We ran r2SCAN ΔSCF on r2SCAN+rVV10 geometries on a surface Ru atom (bonded to 9 Ru, and to N of the adsorbate; 1.2 Å below the adsorbate-free surface's top heavy atom) beside intact adsorbed benzotriazole on Ru(0001), with a quarter layer of O in hcp hollows (2×2) (coverage 0.99 per nm²) (remark: its lab check passed, but had no case like this) and found that its core-level Ru 3d5/2 binding energy (from the Fermi level, calibrated to one measured line) is 279.72 eV, its core-level Ru 3d5/2 binding-energy shift (relative to the substrate's own line) is -0.27 eV, its initial-state part of the Ru 3d5/2 shift (relative to the substrate's own line) is -0.28 eV and its final-state (screening) part of the Ru 3d5/2 shift (relative to the substrate's own line) is 0.01 eV. We ran PBEsol ΔSCF on r2SCAN+rVV10 geometries on a surface Ru atom (bonded to H, 6 Al and 4 Ru, and to C of the adsorbate; 0.1 Å above the adsorbate-free surface's top heavy atom) beside intact adsorbed HCHO on clean RuAl(110) surface (coverage = 1.00/nm2) (remark: its lab check passed, but had no case like this; its calibration, in a metal, may not carry over) and found that its core-level Ru 3d5/2 binding energy (from the Fermi level, calibrated to one measured line) is 278.88 eV.